Task: estimate the r2SCAN+rVV10 result for In3BiTe (001) (space group No. 11) (top layer In, then Te).
Answer: outward relaxation of surface In atoms relative to the slab center -0.40 Å

Task: estimate the DFT-r2SCAN result for triclinic potassium gadolinium molybdate (01-1) (top layer O, then 2 O).
Answer: outward relaxation of surface O atoms relative to the slab center 0.05 Å

Task: estimate the DFT-r2SCAN result for In6WO12 (11-20) (space group No. 148) (top layer In, then O, O, In and O).
Answer: outward relaxation of surface In atoms relative to the slab center -0.53 Å

Q: What does DFT-r2SCAN give for BaNiGe (001) (space group No. 62) (top layer Ba, then Ge)?
A: The outward relaxation of surface Ba atoms relative to the slab center is -0.09 Å.

Task: estimate the DFT-r2SCAN result for Ba4Zr3O10 (100) (space group No. 139) (top layer Ba4Zr3O10, then Ba4Zr3O10).
Answer: outward relaxation of surface Zr atoms relative to the slab center -0.12 Å and outward relaxation of surface Ba atoms relative to the slab center -0.15 Å

Task: estimate the DFT-r2SCAN result for ErCuSn (21-30) (space group No. 194) (top layer a half-occupied layer of Er, then CuSn).
Answer: outward relaxation of surface Er atoms relative to the slab center -0.34 Å

Q: What does DFT-r2SCAN give for RhPt4 (101) (space group No. 87) (top layer a half-occupied layer of Rh, then Pt)?
A: The outward relaxation of surface Rh atoms relative to the slab center is -0.26 Å.

Task: estimate the r2SCAN+U result for the (101) surface of WOF3 (space group P212121) (ending in F over half a plane of F, F, F and W).
Answer: outward relaxation of surface F atoms relative to the slab center -0.06 Å